DFT results

SiClN(CH3)2 on the Si-terminated (110) surface of Mo3Si / optB88-vdW//rev-vdW-DF2 (remark: the same calculation in rev-vdW-DF2 missed its lab check) / formation energy (against CH4(g), NH3(g), SiH4(g), HCl(g) and H2(g)): -0.88 eV
SiHCl2 adsorbate on Rh(211) / r2SCAN+rVV10//rev-vdW-DF2 (remark: the same calculation in rev-vdW-DF2 missed its lab check; some starts fell apart, so it may be short-lived; the slab's lower magnetic state isn't used) / formation energy (against HCl(g), SiH4(g) and H2(g)): -4.06 eV
substitutional chlorine impurity (Cl_O) in an amorphous oxide of Ga and Zn in the atomic ratio 1:1, O site with bond lengths of 1.92, 1.96 Å (O–Ga) and 2.00, 2.21 Å (O–Zn) before defect formation, εF at the CBM, μ = ½E(Cl2) and ½E(O2) / HISS (remark: a learned potential made the glass; not checked against measurements; one site in one model) / formation energy (charge +1): 2.47 eV
CH2CN(CH2)CH2 adsorbed on Si-terminated NiSi2(111) / optB88-vdW//rev-vdW-DF2 (remark: the same calculation in rev-vdW-DF2 missed its lab check) / formation energy (against CH4(g), NH3(g) and H2(g)): 4.33 eV
Cl on O's site in amorphous In-Ga-Zn oxide (In:Ga:Zn = 2:1:2), at an O site originally bonded to Ga at 1.94 Å, Zn at 1.98 Å, Zn at 1.99 Å, In at 2.22 Å, Fermi level at the conduction band minimum, against ½Cl2 and ½O2 / hybrid DFT (HSE06) (remark: a learned potential made the glass; not checked against measurements; one site in one model; in a larger cell the conduction band may take its electrons; includes a lasting rearrangement of the glass) / formation energy (charge -1): 3.75 eV
CH2CHC adsorbate on Mo(321) / optB88-vdW//rev-vdW-DF2 (remark: the same calculation in rev-vdW-DF2 missed its lab check) / formation energy (against CH4(g) and H2(g)): 1.60 eV
SiH2Br on the Si-terminated C49-TiSi2(021) surface (a < c < b) / RPBE//rev-vdW-DF2 (remark: the same calculation in rev-vdW-DF2 missed its lab check) / formation energy (against SiH4(g), HBr(g) and H2(g)): -1.05 eV
an interstitial O2 molecule in amorphous In-Ga-Zn oxide (In:Ga:Zn = 5:1:3), at a site beside a void where it rests at charge 0 as a triplet O2 molecule, with O bonded to Zn at 2.40 Å, In at 2.62 Å, and O bonded to no metal, Fermi level at the conduction band minimum, against O2 gas / DFT (r2SCAN) (remark: a learned potential made the glass; not checked against measurements, and a related check on crystals missed; without dispersion; one site in one model) / formation energy (charge 0): 0.97 eV / formation energy (charge -2): 0.72 eV
Cl on O's site in amorphous InGaZnO4 of low density (4.75 g/cm³), at an O site originally bonded to Ga at 1.81 Å, In at 2.05 Å, In at 2.21 Å, Fermi level at the conduction band minimum, against ½Cl2 and ½O2 / HISS (remark: a learned potential made the glass; not checked against measurements; one site in one model; may include the glass's own relaxation; the ion has left its site, so it's more like an interstitial near a neutral vacancy) / formation energy (charge -1): 1.13 eV
Al(dmap)(CH3) adsorbed on Al/Ni-terminated NiAl(110), dmap: 1-dimethylamino-2-propoxide / r2SCAN+rVV10//rev-vdW-DF2 (remark: the same calculation in rev-vdW-DF2 missed its lab check) / formation energy (against Al(s), CH4(g), H2O(g), NH3(g) and H2(g)): 2.23 eV
surface-bound CF2CCHC(CF2)O on aluminum-terminated θ-CuAl2(001) / optB88-vdW//rev-vdW-DF2 (remark: the same calculation in rev-vdW-DF2 missed its lab check; some starts fell apart, so it may be short-lived) / formation energy (against H2O(g), CH4(g), HF(g) and H2(g)): 6.91 eV
CH3CHC on the Al-terminated (100) surface of RuAl / rev-vdW-DF2 (remark: this method missed its lab check) / formation energy (against CH4(g) and H2(g)): 3.50 eV
N2 molecule at an interstitial site in amorphous InGaZnO with an In:Ga:Zn ratio of 1:1:2, EF = E_CBM, with respect to N2(g), site bordering a void, geometry at charge 0: N2 molecule, both N atoms without metal bonds / hybrid DFT (HSE06) (remark: a learned potential made the glass; not checked against measurements; without dispersion; one site in one model) / formation energy (charge 0): 0.60 eV
interstitial hydrogen close to the interface of nitridated SiO2 on the polar faces of 4H-SiC, 1.0 Å into the amorphous SiO2 from interface 2, the C face, (000-1), of 4H-SiC against nitrided SiO2, bonded to 1 O at charge +1, bonded to 1 O at charge -1, Fermi level at the VBM of 4H-SiC, against H2 molecules / DFT (r2SCAN) (remark: one site in one model; not checked against measurements) / formation energy (charge +1): -0.46 eV
interstitial F in amorphous In-Ga oxide (In:Ga = 1:2), at a site where it rests at charge -1 as a fluoride ion, with F bonded to Ga at 1.87 Å, Ga at 2.00 Å, Fermi level at the conduction band minimum, against ½F2 / hybrid DFT (HSE06) (remark: a learned potential made the glass; not checked against measurements; one site in one model) / formation energy (charge -1): -2.60 eV
near-interfacial V_O in an amorphous Al2O3/InGa3Zn2O8 bilayer, both layers amorphous, with the Fermi level at the a-InGa3Zn2O8 VBM and O2 molecules as reference state, 1.6 Å into a-InGa3Zn2O8 from interface 2, bonds to 1 gallium and 2 zinc / hybrid DFT (HSE06) (remark: one site in one model; includes a wider rearrangement of the stack; a lower structure may be missing; not checked against measurements) / formation energy (charge +2): -3.63 eV